First-principles data

We ran HSE on NaAgLiRhH$_{6}$ (F$\bar{4}$3m) (remark: doubtful: it includes the strain energy of another functional's geometry) and found that its energy of mixing from Na2LiRhH6 and Ag2LiRhH6 in the Fm-3m structure is -6.890 meV/atom.